First-principles data

Formula, System, Method, Remark, Shortest bond length Ru-C [Å], Longest bond length Ru-C [Å], Bond length Ru-O (to the surface) [Å], Height above the adsorbate-free surface's top heavy atom [Å]
hydroxylated monoclinic HfO2 (-111) facet with 2.3 terminal OH and 2.3 μ-OH groups per nm², "Ru atom (in C8H10O2Ru; bonded to 6 C, and to O of the surface) of the adsorbed product of the step Ru(dmbd)(CO)3 → Ru(dmbd)(CO)2* + CO (dmbd = 2,3-dimethylbutadiene), surface concentration Γ = 0.76 nm⁻²", r²SCAN+rVV10, the product may have lower forms, 1.83, 2.25, 2.23, 1.9